wurtzite GaN (P63mc), Mn on Ga's site next to a vacancy of Ga, net spin 2 μB at charge -1 and 3 μB at charge -2; HISS (remark: the spin is unsure; may be a broken-symmetry spin state; such values missed their lab check); vertical optical emission energy, conduction band to defect, charge -1 before capture 1.06 eV; vertical optical transition energy for electron ionization at q = -2 2.50 eV; vertical PL energy, valence band hole captured by the defect at q = -2 1.56 eV; optical ionization energy (vertical) for hole detrapping from charge -1 3.00 eV
β-trisilicon tetranitride (P63/m), Ir_i, spin state with total moment 1 μB for defect charge -2 and 0 μB for defect charge -3, metastable form of the defect at charge -3; hybrid DFT (HSE06) (remark: one charge is never the lowest (negative U); such energies were too low in their lab check); vertical optical emission energy, conduction band to defect, charge -2 before capture 0.58 eV; vertical optical transition energy for electron ionization at q = -3 2.02 eV; vertical PL energy, valence band hole captured by the defect at q = -3 3.75 eV; optical ionization energy (vertical) for hole detrapping from charge -2 5.19 eV
monoclinic hafnium(IV) oxide (P21/c), W_Hf, M_tot = 0 μ_B at q = +2, M_tot = 1 μ_B at q = +1; DFT (r2SCAN) (remark: the host also self-traps holes; such energies were too low in their lab check); vertical PL energy, valence band hole captured by the defect at q = +1 1.38 eV; optical ionization energy (vertical) for hole detrapping from charge +2 3.07 eV
monoclinic zirconium(IV) oxide (P21/c), Hg_Zr, spin state with total moment 0 μB for defect charge 0 and 1 μB for defect charge -1, metastable form of the defect at charge -1; DD-r2SCAN (remark: one charge is never the lowest (negative U); such values missed their lab check); vertical optical emission energy, conduction band to defect, charge 0 before capture 0.35 eV; vertical optical transition energy for electron ionization at q = -1 3.44 eV